First-principles data

Compound & Space group & System & Method & Remark & Energy stored in the relaxed damage [eV] \\
\hline
carborundum & P6$_3$mc & silicon recoil atom, 4H phase, one MD run in a 192-atom cell at 0 K, primary knock-on atom at one of the nonequivalent lattice sites with 4 carbon neighbours, launched with 24.8 eV roughly 3° from [10-10] and 17° from head-on with a bonded atom, its line of flight missing the carbon atom 1.8 Å ahead by 0.5 Å & r²SCAN & not checked against measurements & 6.43 \\
trisilicon tetranitride & - & nitrogen recoil atom, β-Si$_3$N$_4$, 182-atom supercell, T = 0 K, single 24.8 eV recoil event, site not on a 3-fold axis, coordinated by 3 Si, initial velocity ≈3° from [11-20] and 60° from the vector to a bonded atom, N lying 2.5 Å along and 1.4 Å off the recoil line & PBEsol on r2SCAN geometries & not checked against measurements & 9.28 \\